CaMg5P4 (P-3m1) by r2SCAN meta-GGA => F_vib(50 K) 43 meV atom⁻¹, F_vib(100 K) 42 meV atom⁻¹, F_vib(200 K) 29 meV atom⁻¹, F_vib(298 K) 8 meV atom⁻¹, F_vib(600 K) -100 meV atom⁻¹, F_vib(1000 K) -301 meV atom⁻¹
Y3CuSiS7 (P6_3) by r2SCAN meta-GGA => maximum thickness-shear electromechanical coupling coefficient k² 15.6 %, maximum effective transverse piezoelectric stress constant of a clamped thin film 1.32 C m⁻², maximum energy harvesting figure of merit 10.0 GPa